First-principles data

1. La$_{4}$Rh$_{4}$PbSi$_{3}$ (space group #107), on the lattice of Y4Rh4PbSi3: GGA-PBEsol (remark: without LO-TO splitting) highest phonon wavenumber at q = 0 (without LO–TO splitting) 363 cm^-1